Computed values

The etch step (*Ge)2(*GeF)GeF + H2O(g) + H2O(g) → (*Ge)2(*GeF)Ge(OH) + HF(g) + H2O(g) (H2O replacing F, with a second H2O as the proton's relay) on (2×1) Ge(100) with one fluorine atom chemisorbed on each atom of the surface dimers (1.28 nm² slab model) was studied in HSE06-D3(BJ)//r2SCAN+rVV10 (remark: r2SCAN+rVV10 missed its lab check on barriers), where its activation barrier relative to the adsorbed reactants equals 0.36 eV, its transition-state energy relative to the separated reactants equals -0.97 eV, its reverse barrier from the adsorbed products equals 0.19 eV and its overall activation energy (maximum energy rise from any state to any later state, desorption included) equals 1.46 eV.
Within rev-vdW-DF2//r2SCAN+rVV10, the etch step (*O)2Si(OH)2 + H2O(g) + H2O(g) → (*O)Si(OH)3 + *OH + H2O(g) (H2O breaking the Si-O back bond, with a second H2O as the proton's relay; once the site has reacted with 1 H2O) on amorphous SiO2 surface bearing 1.4 free OH groups per square nanometer (Si site with initial Si-O bond lengths of 1.61, 1.63, 1.63 and 1.64 Å, cleavage of the 1.61 Å bond, 1.45 nm² surface cell) (remark: r2SCAN+rVV10 missed its lab check on barriers; a higher saddle may lie on the way; one patch of a glass that a learned potential made; one site of one small amorphous model; the barrier may be largely the molecule's release from another site; the saddle may be that of another motion; the surface is metastable, as it has a lower form) is found to have an activation barrier relative to the adsorbed reactants of 2.34 eV, a transition-state energy relative to the separated reactants of 0.22 eV and a reverse barrier from the adsorbed products of 1.04 eV.
The reaction Cl* + H* → HCl(g) (recombinative desorption) at the two atoms of the upper terrace's last dimer (Si-Cl and Ge-H) on otherwise H-passivated Si(001)-2×1 surface with rebonded SB steps (lateral cell area of 4.73 nm²) was studied in HSE06-D3(BJ)//r2SCAN+rVV10 (remark: r2SCAN+rVV10 missed its lab check on barriers; no saddle was found), where its activation energy equals 2.61 eV.
Within HSE06-D3(BJ)//r2SCAN+rVV10, the reaction F* + H* → HF(g) (recombinative desorption) at two bonded surface atoms (Si-F and C-H) on otherwise hydrogen-terminated 4H-SiC(11-20) surface (lateral cell size 1.07 nm²) (remark: r2SCAN+rVV10 missed its lab check on barriers) is found to have an activation energy of 3.89 eV, a reverse barrier from the adsorbed products of 0.06 eV and an overall activation energy (maximum energy increase from any state to any later state, including desorption) of 4.45 eV.
Within rev-vdW-DF2//r2SCAN+rVV10, the etch step *Al + *NH2 + HCl(g) → *Al-Cl + NH3(g) (HCl turning NH2 into NH3; once the site has reacted with 1 HCl) on AlN(10-10) surface passivated with one fluorine atom on every top-layer aluminum and one hydrogen atom on every top-layer nitrogen (0.93 nm² slab model) (remark: not checked against measurements; a higher saddle may lie on the way; includes the relief of any strain from the step before; the saddle covers only a later part of the step) is found to have an activation barrier relative to the adsorbed reactants of 2.31 eV and a transition-state energy relative to the separated reactants of 1.96 eV.
The etch step *W + *OH + HBr(g) → *W-Br + H2O(g) (HBr turning OH into H2O; once the site has reacted with 1 HBr) on W(110)-(2×1)-O (0.5 ML O in threefold hollows) (A = 1.13 nm² per surface cell) was studied in r2SCAN+rVV10 (remark: not checked against measurements; a barrierless path may exist; a higher saddle may lie on the way; a lower path may exist; other bonds change too; the saddle covers only a later part of the step; the saddle covers only part of the step), where its activation barrier relative to the adsorbed state equals 0.32 eV, its transition-state energy relative to the separated reactants equals -0.22 eV, its reverse barrier from the adsorbed products equals 1.08 eV and its overall energy barrier, desorption included (largest energy rise from any state to any later state) equals 0.73 eV.
Within RPBE//r2SCAN+rVV10, the reaction N-SiH2(NH2)* + NH3 → N-SiH(NH2)2* + H2 (co-reactant's ligand exchange; following N-H* + SiH2(NEt2)2 → N-SiH2(NEt2)* + HNEt2 and then N-SiH2(NEt2)* + NH3 → N-SiH2(NH2)* + HNEt2; the grafted Si is bonded to one NH of the surface) on β-Si3N4(0001) functionalized with 6.0 NH2 and 6.0 NH per square nanometer (lateral cell size 1.50 nm²) (remark: r2SCAN+rVV10 missed its lab check on barriers) is found to have an energy barrier relative to the adsorbed reactants of 1.49 eV, a transition-state energy relative to the separated reactants of 1.45 eV and a reverse barrier from the adsorbed products of 1.71 eV.
The ligand transfer F* + HBr → Br* + HF, which hands Br to a top Al atom (originally bonded to 6 F) on six-coordinate site of α-AlF3(01-12) (A = 1.92 nm² per surface cell) was studied in r2SCAN+rVV10 (remark: this method missed its lab check on barriers; a higher saddle may lie on the way; a lower path may exist), where its activation barrier relative to the adsorbed state equals 1.25 eV, its transition-state energy relative to the separated reactants equals 0.24 eV, its reverse barrier from the adsorbed products equals 1.45 eV and its overall energy barrier, desorption included (largest energy rise from any state to any later state) equals 1.59 eV.
The ligand transfer F* + SiCl(CH3)3 → Cl* + SiF(CH3)3, which hands Cl to a top Hf atom (originally bonded to 5 F and 1 O) on amorphous HfO2 with 6.7×10¹⁴ F atoms/cm² (A = 1.19 nm² per surface cell) was studied in HSE06-D3(BJ)//r2SCAN+rVV10 (remark: r2SCAN+rVV10 missed its lab check on barriers; one patch of a glass that a learned potential made; the barrier may be largely the molecule's release from another site; the surface is metastable, as it has a lower form), where its activation barrier relative to the adsorbed state equals 1.12 eV, its transition-state energy relative to the separated reactants equals 0.14 eV and its reverse barrier from the adsorbed products equals 0.98 eV.
Within PBE0-D3(BJ) on r2SCAN+rVV10 geometries, the reaction Ca-O + H2 → Ca-H + H-O of one molecule with one Ca-O bond in CaMgSi2O6 (amorphous) (a single representative Ca–O bond, 2.33 Å, whose attacked Ca has 8 O nearest neighbours and whose leaving O has 1 Si, 1 Mg and 2 Ca at angles of 84°, 91° and 140° to it) (remark: barely checked against measurements; a learned potential made the glass; other bonds change too; probably about 0.2 eV too low, to judge by coupled cluster on molecules; the search is unsure in glasses with a metal; includes the molecule's move from another atom, where it may react more easily) is found to have an activation energy E_a from the lowest-energy pre-reaction state at the bond of 1.48 eV.
The reaction Si2Cl6(g) → Si2Cl5* + Cl* (dissociative adsorption) at neighbouring atoms of two dimers in one row (bare Si and bare Si) on otherwise H-covered Si(001) with a (2×1) reconstruction (lateral cell area of 2.36 nm²) was studied in RPBE//r2SCAN+rVV10 (remark: r2SCAN+rVV10 missed its lab check on barriers), where its activation barrier relative to the adsorbed state equals 0.33 eV, its transition-state energy relative to the separated reactants equals 0.90 eV, its E_a,rev equals 2.45 eV and its overall energy barrier (largest rise from any state to a later one) equals 0.90 eV.
Within rev-vdW-DF2//r2SCAN+rVV10, the reaction O-H* + SiMe3(NMe2) → O-SiMe3* + HNMe2 (first ligand exchange) on hydroxylated (-111) surface of monoclinic ZrO2, bearing 4.5 bridging OH groups per square nanometre (lateral cell area of 1.33 nm²) (remark: r2SCAN+rVV10 missed its lab check on barriers) is found to have a highest minimum-to-saddle barrier of 0.63 eV, a transition-state energy relative to the separated reactants of -0.15 eV and an activation energy of the reverse step, largest rise from a minimum to a saddle of 1.12 eV.
Within HSE06-D3(BJ)//r2SCAN+rVV10, the reaction H2S(g) → SH* + H* (dissociative adsorption; SH goes to the Ga atom and H to the Sb atom) at two bonded surface atoms (bare Ga and bare Sb) on clean (110) face of GaSb (lateral cell area of 1.58 nm²) (remark: r2SCAN+rVV10 missed its lab check on barriers) is found to have an activation barrier relative to the adsorbed state of 1.13 eV, a transition-state energy relative to the separated reactants of 0.24 eV and an E_a,rev of 1.12 eV.
The reaction P=O + HCl → P(Cl)-OH of one molecule with one P=O bond in Si28B6P4O75 model of BPSG with three B and two P for every 14 Si (typical-bond average, N = 2) was studied in rev-vdW-DF2 on r2SCAN+rVV10 geometries (remark: barely checked against measurements; the glass is a bond-switching model; probably about 0.2 eV too low, to judge by coupled cluster on molecules; many such bonds gave no path; the molecule may have easier ways to react), where its activation energy E_a from the lowest-energy pre-reaction state at the bond equals 1.35 eV.
The reaction La-O + H2O → La-OH + H-O of one molecule with one La-O bond in La2O3 (amorphous) (at the bond with the lowest TS energy found) was studied in rev-vdW-DF2 on r2SCAN+rVV10 geometries (remark: barely checked against measurements; a learned potential made the glass; probably about 0.2 eV too low, to judge by coupled cluster on molecules; the search is unsure in glasses with a metal; the molecule may have easier ways to react; the attacked bond doesn't fully break), where its activation energy E_a from the lowest-energy pre-reaction state at the bond equals 0.04 eV.
The reaction Ga (second layer) + Si (top layer) → Ga (top layer) + Si (second layer) (direct exchange between the top two layers; the two bonded atoms swap places directly, with no adatom or vacancy to help) on bare silicon (001) wafer surface, 2×1 reconstructed (lateral cell area of 2.36 nm²) was studied in HSE06-D3(BJ)//r2SCAN+rVV10 (remark: not checked against measurements; a bare dimer is flat rather than buckled in some state; its electronic state is in doubt), where its highest minimum-to-saddle barrier equals 1.46 eV and its activation energy of the reverse step, largest rise from a minimum to a saddle equals 2.03 eV.